DFT results

| formula | system | theory | remark | energy of the overall reaction per atom removed [eV] |
|---|---|---|---|---|
| fluorinated monoclinic HfO$_2$($\bar{1}$11) surface at a F coverage of 18.3 nm⁻² | reaction Hf* + 4 F* + 2 CH3CN(g) → Hf vacancy + HfF4(CH3CN)2(g) at a top Hf atom (originally bonded to 6 F; already out on the surface, 6.3 Å from its lattice site), in a rebuilt form of the surface, 1.31 nm² cell | r²SCAN+rVV10 | not checked against measurements; the surface has many rebuilt forms, and lower ones may exist; the surface is metastable, as it has a lower form | 1.20 |
| β-ZrF4(100) with one added ZrF4 unit | reaction Zr* + 4 F* + 4 SiBr4(g) → ZrBr4(g) + 4 SiFBr3(g) at the added Zr atom (originally bonded to 6 F), 1.54 nm² cell | r²SCAN+rVV10 | this method missed its lab check on which materials etch | 0.53 |